DFT results

When NaPaKr2Cl6 in P-3m1 is calculated with r2SCAN, the ε_elec from r2SCAN is 2.54. We ran r2SCAN on AgAuO2 in P21/c and found that its ε_elec from r2SCAN is 7.60. We ran r2SCAN on RbHg2AsBr2 in P-4m2 and found that its ε_elec from r2SCAN is 6.70. When AgPbTeI in P3m1 is calculated with r2SCAN, the ε_elec from r2SCAN is 9.83. We ran r2SCAN on CsSrPS4 in Pnma and found that its ε_elec from r2SCAN is 3.83. We ran r2SCAN on RbLaSe2 in R-3m and found that its ε_elec from r2SCAN is 4.77. When TlLaSe2 in R-3m is calculated with r2SCAN, the ε_elec from r2SCAN is 7.04. We ran r2SCAN on TlAgTiTe3 in P21/m and found that its ε_elec from r2SCAN is 19.37. We ran r2SCAN on SbTeI in P3m1 and found that its ε_elec from r2SCAN is 12.91. We ran r2SCAN on RbNaTiO3 in C2/c and found that its ε_elec from r2SCAN is 3.21. When Ag2ZnTeI2 in Pmn21 is calculated with r2SCAN, the ε_elec from r2SCAN is 5.70. We ran r2SCAN on Ag3MoO3F3 in R3 and found that its ε_elec from r2SCAN is 4.38. When ZrOSe in R-3m is calculated with r2SCAN, the ε_elec from r2SCAN is 7.56. We ran r2SCAN on RbNa3TiS4 in R3m and found that its ε_elec from r2SCAN is 2.91. When HgBrF in Pmmn is calculated with r2SCAN, the ε_elec from r2SCAN is 4.03. We ran r2SCAN on SrMgSbH in P3m1 and found that its ε_elec from r2SCAN is 7.67.